First-principles data

RPBE on rescaled r2SCAN geometries gives the C_i–C_i defect pair in cubic ruthenium aluminide (RuAl) (#221) (CsCl prototype, 108-site supercell, pair distance 3.64 Å, 1 common host neighbour, both C coordinated by 2 Al and 4 Ru) (remark: not checked against measurements) an E_bind (> 0 attractive, < 0 repulsive) of -0.132 eV. r2SCAN+rVV10 gives a tetragonal-phase (P4mm) PbTiO3 (001) capacitor with a SrO-ended SrRuO3(001) lower electrode and an Au(001) upper electrode, shorted (TiO2-ended film 17 cation planes thick, cubic perovskite SrRuO3 and fcc Au in-plane matched to the film, abrupt single-domain, polarization pointing down) (remark: the same calculation in HSE06 missed its lab check; the top electrode is strained by up to 5.7%; sensitive to the k-mesh; carriers spilled into the film in r2SCAN+rVV10, so barriers and fields reflect a pinned band edge, not the interface) an n-type Schottky barrier with polarisation pointing away from the interface of 0.93 eV, an electron barrier Φe at the interface with positive bound polarization charge of -0.34 eV, a hole barrier Φh at the interface with negative bound polarization charge of 1.03 eV and a hole SBH at the interface on the head side of the polarization vector of 2.30 eV.